Simulation summary

WC predicts that B6P (R-3m) has a hole effective mass (harmonic mean over directions) of 0.717 m_e.